Computed values

the first TS on the Al–N cleavage pathway for F⁻ attack on the AlN model cluster Al(NH2)2(NH3)-NHAl(NH2)2(NH3) in aqueous solution (3 further explicit waters, etchant at 1 mol/L, a path on which the metal first binds the new group; at this point: Al-F forms) was studied in B3LYP-D4/C-PCM, where its length of the Al–N bond to the leaving group equals 1.901 Å, its magnitude of the imaginary vibrational frequency equals 138 1/cm, its Al···F distance for the bond being formed equals 2.627 Å and its ∠(forming bond, bond to LG) equals 75 °.